Simulation summary

KGaHfCl6 [P-31c] | r²SCAN with spin–orbit coupling | spin-orbit-induced spin splitting in the valence band: 0.00 meV | coefficient α of the SOC-induced valence-band spin splitting: 0.00 eV Å | CB spin splitting: 0.00 meV | CB spin-splitting coefficient α: 0.00 eV Å
K2Cd2SnTe4 [C2/m] | r²SCAN with spin–orbit coupling | spin-orbit-induced spin splitting in the valence band: 0.00 meV | coefficient α of the SOC-induced valence-band spin splitting: 0.00 eV Å | CB spin splitting: 0.00 meV | CB spin-splitting coefficient α: 0.00 eV Å
C4H4N8O2 [P21/c] | r²SCAN with spin–orbit coupling | spin-orbit-induced spin splitting in the valence band: 0.00 meV | coefficient α of the SOC-induced valence-band spin splitting: 0.00 eV Å | CB spin splitting: 0.00 meV | CB spin-splitting coefficient α: 0.00 eV Å
K2H7P3O9 [P-1] | r²SCAN with spin–orbit coupling | spin-orbit-induced spin splitting in the valence band: 0.00 meV | coefficient α of the SOC-induced valence-band spin splitting: 0.00 eV Å | CB spin splitting: 0.00 meV | CB spin-splitting coefficient α: 0.00 eV Å
LiNbO3 (lithium niobate) [Pbcm] | r²SCAN with spin–orbit coupling | spin-orbit-induced spin splitting in the valence band: 0.00 meV | coefficient α of the SOC-induced valence-band spin splitting: 0.00 eV Å | CB spin splitting: 0.00 meV | CB spin-splitting coefficient α: 0.00 eV Å
K2ScF5 [C2/m] | r²SCAN with spin–orbit coupling | spin-orbit-induced spin splitting in the valence band: 0.00 meV | coefficient α of the SOC-induced valence-band spin splitting: 0.00 eV Å | CB spin splitting: 0.00 meV | CB spin-splitting coefficient α: 0.00 eV Å
AlNbO4 (aluminum niobate) [I41md] | r²SCAN with spin–orbit coupling | spin-orbit-induced spin splitting in the valence band: 0.00 meV | CB spin splitting: 11 meV | CB spin-splitting coefficient α: 0.10 eV Å
Na4MoO5 [P-1] | r²SCAN with spin–orbit coupling | spin-orbit-induced spin splitting in the valence band: 0.00 meV | coefficient α of the SOC-induced valence-band spin splitting: 0.00 eV Å | CB spin splitting: 0.00 meV | CB spin-splitting coefficient α: 0.00 eV Å
Li5InO4 [P2/m] | r²SCAN with spin–orbit coupling | spin-orbit-induced spin splitting in the valence band: 0.00 meV | coefficient α of the SOC-induced valence-band spin splitting: 0.00 eV Å | CB spin splitting: 0.00 meV | CB spin-splitting coefficient α: 0.00 eV Å
SrSe3 [P-421m] | r²SCAN with spin–orbit coupling | spin-orbit-induced spin splitting in the valence band: 20 meV | CB spin splitting: 0.00 meV | CB spin-splitting coefficient α: 0.17 eV Å
Na4Lu(CO3)3F [Cc] | r²SCAN with spin–orbit coupling | spin-orbit-induced spin splitting in the valence band: 0.00 meV | CB spin splitting: 0.00 meV
K4US5 [I4] | r²SCAN with spin–orbit coupling | spin-orbit-induced spin splitting in the valence band: 0.00 meV | CB spin splitting: 11 meV
RbSi2O4(OH) [Pna21] | r²SCAN with spin–orbit coupling | spin-orbit-induced spin splitting in the valence band: 1 meV | CB spin splitting: 0.00 meV
Ca2SnO2S2 [C2/m] | r²SCAN with spin–orbit coupling | spin-orbit-induced spin splitting in the valence band: 0.00 meV | coefficient α of the SOC-induced valence-band spin splitting: 0.00 eV Å | CB spin splitting: 0.00 meV | CB spin-splitting coefficient α: 0.00 eV Å
K2NaAgF4 [P2/m] | r²SCAN with spin–orbit coupling | spin-orbit-induced spin splitting in the valence band: 0.00 meV | coefficient α of the SOC-induced valence-band spin splitting: 0.00 eV Å | CB spin splitting: 0.00 meV | CB spin-splitting coefficient α: 0.00 eV Å
Rb2ZnBiH [P21/m] | r²SCAN with spin–orbit coupling | spin-orbit-induced spin splitting in the valence band: 0.00 meV | coefficient α of the SOC-induced valence-band spin splitting: 0.00 eV Å | CB spin splitting: 0.00 meV | CB spin-splitting coefficient α: 0.00 eV Å
Ac2(CN2)NI [Cmmm] | r²SCAN with spin–orbit coupling | spin-orbit-induced spin splitting in the valence band: 0.00 meV | coefficient α of the SOC-induced valence-band spin splitting: 0.00 eV Å | CB spin splitting: 0.00 meV | CB spin-splitting coefficient α: 0.00 eV Å
Na4Ba3P4 [Immm] | r²SCAN with spin–orbit coupling | spin-orbit-induced spin splitting in the valence band: 0.00 meV | coefficient α of the SOC-induced valence-band spin splitting: 0.00 eV Å | CB spin splitting: 0.00 meV | CB spin-splitting coefficient α: 0.00 eV Å
C4H4N4O8 [P-1] | r²SCAN with spin–orbit coupling | spin-orbit-induced spin splitting in the valence band: 0.00 meV | coefficient α of the SOC-induced valence-band spin splitting: 0.00 eV Å | CB spin splitting: 0.00 meV | CB spin-splitting coefficient α: 0.00 eV Å
BiCdVO5 [Pna21] | r²SCAN with spin–orbit coupling | spin-orbit-induced spin splitting in the valence band: 3 meV | CB spin splitting: 32 meV | CB spin-splitting coefficient α: 0.35 eV Å
PbB2S4 [Cccm] | r²SCAN with spin–orbit coupling | spin-orbit-induced spin splitting in the valence band: 0.00 meV | coefficient α of the SOC-induced valence-band spin splitting: 0.00 eV Å | CB spin splitting: 0.00 meV | CB spin-splitting coefficient α: 0.00 eV Å
CsKMgH4 [Cmcm] | r²SCAN with spin–orbit coupling | spin-orbit-induced spin splitting in the valence band: 0.00 meV | coefficient α of the SOC-induced valence-band spin splitting: 0.00 eV Å | CB spin splitting: 0.00 meV | CB spin-splitting coefficient α: 0.00 eV Å
C11H17N3O3 [Pc] | r²SCAN with spin–orbit coupling | spin-orbit-induced spin splitting in the valence band: 0.00 meV | CB spin splitting: 0.00 meV
AgAu3S2 [R-3m] | r²SCAN with spin–orbit coupling | spin-orbit-induced spin splitting in the valence band: 0.00 meV | coefficient α of the SOC-induced valence-band spin splitting: 0.00 eV Å | CB spin splitting: 0.00 meV | CB spin-splitting coefficient α: 0.00 eV Å
NaLiTl2Cl8 [I-4] | r²SCAN with spin–orbit coupling | spin-orbit-induced spin splitting in the valence band: 0.00 meV | CB spin splitting: 0.00 meV
RbAgHfSeS2 [P21/m] | r²SCAN with spin–orbit coupling | spin-orbit-induced spin splitting in the valence band: 0.00 meV | coefficient α of the SOC-induced valence-band spin splitting: 0.00 eV Å | CB spin splitting: 0.00 meV | CB spin-splitting coefficient α: 0.00 eV Å
TlAgMg2F6 [Fm-3m] | r²SCAN with spin–orbit coupling | spin-orbit-induced spin splitting in the valence band: 0.00 meV | coefficient α of the SOC-induced valence-band spin splitting: 0.00 eV Å | CB spin splitting: 0.00 meV | CB spin-splitting coefficient α: 0.00 eV Å
C10H20O2 [P21] | r²SCAN with spin–orbit coupling | spin-orbit-induced spin splitting in the valence band: 1 meV | CB spin splitting: 0.00 meV
LiNb13O33 [C2/m] | r²SCAN with spin–orbit coupling | spin-orbit-induced spin splitting in the valence band: 0.00 meV | coefficient α of the SOC-induced valence-band spin splitting: 0.00 eV Å | CB spin splitting: 0.00 meV | CB spin-splitting coefficient α: 0.00 eV Å
BiSCl (bismuth sulfochloride) [Pnma] | r²SCAN with spin–orbit coupling | spin-orbit-induced spin splitting in the valence band: 0.00 meV | coefficient α of the SOC-induced valence-band spin splitting: 0.00 eV Å | CB spin splitting: 0.00 meV | CB spin-splitting coefficient α: 0.00 eV Å
Na2SeS [P-6m2] | r²SCAN with spin–orbit coupling | spin-orbit-induced spin splitting in the valence band: 0.00 meV | CB spin splitting: 0.00 meV
KSrScBr6 [P-31c] | r²SCAN with spin–orbit coupling | spin-orbit-induced spin splitting in the valence band: 0.00 meV | coefficient α of the SOC-induced valence-band spin splitting: 0.00 eV Å | CB spin splitting: 0.00 meV | CB spin-splitting coefficient α: 0.00 eV Å